Computed values

formula, symmetry, system, theory, remark, result
amorphous Ga-Zn oxide (Ga:Zn = 1:1), -, "Ga atom (neighbours O at 1.83, 1.87, 1.89 and 1.91 Å; nearest metal Ga at 3.08 Å; 4.4 Å from the defect) at an O vacancy holding one H (charge 0; as H on metal; the missing O was bonded to 1 Ga and 3 Zn; nearest metals Zn at 1.7 Å, Zn at 2.0 Å, Ga at 2.2 Å, Zn at 2.7 Å and Ga at 3.3 Å)", LAK on r²SCAN geometries, a learned potential made the glass; this form is never the stable one in HSE06, s-projected atomic spin population (PAW sphere) 0.001 electrons; on-site p spin magnetisation within the PAW radius 0.001 electrons; net spin of d character in the atom's projector augmented-wave sphere 0.000 electrons
a-SiO2 with 4.1 surface OH sites per nm², -, "etch step (*O)2SiF2 + H2(g) → (*O)SiHF2 + *OH (H2 breaking the Si-O back bond; once the site has reacted with 1 HF), at the silicon atom that originally has 1.57 and 1.58 Å Si-F bonds and 1.60 and 1.61 Å Si-O bonds, losing the 1.61 Å bond, 1.45 nm² per cell", transition-state theory on rev-vdW-DF2//r²SCAN+rVV10, "r2SCAN+rVV10 missed its lab check on barriers; one patch of a glass that a learned potential made; one site of one small amorphous model; the surface is metastable, as it has a lower form", "log10 reaction rate (s⁻¹ per free site, from gas, 1 Torr, 25 °C) -34.6; log10 reaction rate (s⁻¹ per free site, from gas, 1 Torr, 250 °C) -18.0; log10 reaction rate (s⁻¹ per free site, from gas, 1 Torr, 600 °C) -9.2"
gaseous Si(NH2)3, -, name: triamidosilicon, ωB97M-V//ωB97X-D3(BJ), not checked against measurements, VIE 6.66 eV; adiabatic ionisation potential (AIP) 5.23 eV; vertical electron affinity 0.19 eV; EA_ad 0.81 eV; anion vertical detachment energy 1.50 eV
"a-InGaZnO4 (low density, 5.53 g/cc)", -, "O atom (bonded to 2 Ga and 1 Zn; 2.66 Å from the defect) at interstitial H (charge -1; as H on metal; nearest metals Ga at 1.7 Å, Zn at 1.8 Å, Zn at 2.1 Å, Zn at 3.3 Å and Ga at 3.7 Å)", HSE06 on r²SCAN geometries, such values missed their lab check; a learned potential made the glass; usually not the lowest form at this charge; includes a lasting rearrangement of the glass, NQCC C_Q for ¹⁷O 6.04 MHz
a-InGaZnO (In:Ga:Zn = 5:1:3), -, "O atom (neighbours In at 2.05 Å (which has 5 O), In at 2.10 Å (6 O), In at 2.12 Å (6 O)), quenched sample no. 3, free of defects", HSE06 ΔSCF on r²SCAN geometries, not checked against measurements; a learned potential made the glass, O 1s XPS binding energy shift vs. the mean over O atoms in the defect-free film -0.55 eV
a free-standing (011) film of 8 cation layers cut from polar orthorhombic (Pca21) HfO2, -, "polar axis c, with 3 H2O taken up on each face and 1 × (H⁺ taken off on the positive face and H⁺ added on the negative face) per 37 Å² cell", r²SCAN+rVV10, not checked against measurements, "surface stress fxx (x along the 5.22 Å cell edge, tensile > 0) -0.68 N/m; surface stress in the in-plane direction orthogonal to the 5.22 Å edge of the surface cell (positive values tensile) 1.09 N/m; surface shear stress magnitude along the 5.22 Å cell vector 0.02 N/m"
4H-CSi, -, "La-on-C substitution, 4H polytype, hexagonal C site, charge state -1, La relaxed off-center, free-carrier scattering neglected, defect concentration 1×10²⁰ cm⁻³", HSE06 (partly with r²SCAN force constants) + T-matrix and Boltzmann transport, "the same calculation in r2SCAN missed its lab check on dopants that give free carriers; the defect's scattering is probably a little low; from a small supercell, whose images affect the defect strongly", κ_lat perpendicular to c at 300 K 120 W/(m K); lattice thermal conductivity along the c axis at 300 K 110 W/(m K)
clean TiN(100) surface, -, "C atom (bonded to H, 2 C and Ru; one of 5 alike) of intact adsorbed (benzene)(1,3-cyclohexadiene)ruthenium, areal coverage of 0.86 per square nanometer", r²SCAN ΔSCF on r²SCAN+rVV10 geometries, "its lab check passed, but had no case like this; partly dissociated, with a bond stretched by over 18%", C 1s core-electron binding energy (CEBE) from EF on a scale anchored to one measured line 284.49 eV
one Ne atom on suspended graphene with a hexagonal hexavacancy whose 6 edge carbons are substituted with N, -, -, transition-state theory on r²SCAN+rVV10, "not checked against measurements; rough, by a factor of ten or more; no tunnelling", "log10 k (through-sheet barrier-crossing rate k in s⁻¹ per opening, from gas at 1 bar, 25 °C) 5.8; log10(prefactor/s⁻¹) for single-pore barrier crossing from the gas (p = 1 bar, T = 25 °C) 6.5; log10 k (through-sheet barrier-crossing rate k in s⁻¹ per opening, from gas at 1 bar, 400 °C) 6.4; log10(prefactor/s⁻¹) for single-pore barrier crossing from the gas (p = 1 bar, T = 400 °C) 6.7"
tetragonal CsCu4Se3, P4/mmm, r2SCAN-optimized geometry, LAK + Boltzmann transport with a constant mean free path, the same calculation in r2SCAN missed its lab check; so anisotropic that a polycrystal's value can lie far from the mean, "295 K Hall concentration (unsigned, from the mean Hall coefficient) 0.587 ×10²² cm⁻³; carrier Hall mobility normalised to a mean free path of 1 nm at 295 K 3.20 cm²/(V s)"
cubic O3Y2, -, "complex of an O monovacancy and an O monovacancy, charge +1, spin 1/2, about C2 symmetry, nucleus: O with 4 Y at 2.18 to 2.35 Å, 5.45 Å from the atom with the most spin, mean of 2 alike", HSE06 hybrid DFT, -, isotropic ¹⁷O hyperfine constant A_iso -6.04 MHz; anisotropic part b of the ¹⁷O hyperfine interaction (A∥ = a_iso + 2b) -0.93 MHz; ¹⁷O quadrupolar coupling constant CQ -0.73 MHz; η_EFG 0.48; spin density integrated over the atom's Voronoi cell 0.006 electrons; s-projected spin magnetization within the atom's PAW sphere 0.001 electrons
Re at the Mo(110)/β-Si3N4(0001) coincidence interface, -, "one solute atom per 1.05 nm², with Si3N4 strained 3.6% and 1.5% to fit a 15:2 surface-cell match at 19.5° rotation", DFT (PBEsol), "the same calculation in r2SCAN missed its lab check; an idealized interface, with no sites tried inside the Si3N4; the fracture surfaces are metastable; includes a transfer of charge that parted faces wouldn't have", "Rice-Wang change in cleavage work per impurity atom (negative when embrittling), impurity left on the Si3N4 side of the cleaved interface 1.48 eV"
cyclo[C(CH)CCCCHCH]_ad + O_ad → cyclo[C(C)CCCCHCH]_ad + OH_ad on the (10-15) surface of Ru, -, -, harmonic transition-state theory on rev-vdW-DF2, this method missed its lab check on barriers, "log10 of the forward rate constant in s⁻¹ at 200 °C, per site at unit coverages -2.8; log10 of the forward rate constant in s⁻¹ at 300 °C, per site at unit coverages 0.0; log10 of the forward rate constant in s⁻¹ at 400 °C, per site at unit coverages 2.0; log10(k_rev/s⁻¹) at 300 °C, per site at unit coverages 3.0"
rhombohedral CaSi2, R-3m, N interstitial defect, RPBE + defect scattering theory, not checked against measurements, orientationally averaged specific residual resistivity (dilute limit) 32.0 μΩ cm per at.%
isolated neutral Zr–Sn atom pair, -, "lowest potential curve found, separated-atom asymptote set to zero", scalar-relativistic r²SCAN, not checked against measurements, interatomic potential energy U(r) at r = 0.7 Å 992.1 eV; interatomic potential energy U(r) at r = 0.8 Å 590.2 eV; interatomic potential energy U(r) at r = 0.9 Å 364.1 eV; interatomic potential energy U(r) at r = 1 Å 234.3 eV
aqueous cleavage of the Si-N bond of Si(NH2)2F-NHSiH3 (a cluster model of silicon nitride) by HO2⁻ (keeping its O-O bond), -, "3 extra explicit H2O, [etchant] = 1 M, associative pathway", r²SCAN-D4/SMD//B3LYP-D4, "this method missed its lab check; the change with temperature is unreliable; probably overstates the barrier, as another protonated group would leave first; ωB97M-V's Si-N barriers are far below those from measured etch rates", log10 of the Eyring rate constant per bond (s⁻¹) at 80 °C and 1 M etchant 5.6